Calculated properties

O-decorated N vacancy near the SiO2/Si3N4 interface, 1.8 Å into the amorphous Si3N4 from interface 1; HISS (remark: one site in one model; the same calculation in HSE06 missed its lab check); E(+1/-1) − E_V, with E_V of amorphous Si3N4: 3.08 eV